DFT results

| crystal | symmetry | case | theory | average volume per atom [A^3/atom] |
|---|---|---|---|---|
| HgMn2O4 | Fddd | - | PBE+U | 12.9 |
| PtNiGe₂ | P2₁/m | +1.5% (001) biaxial strain | MACE-MPA-0 (machine-learned potential) | 15.6 |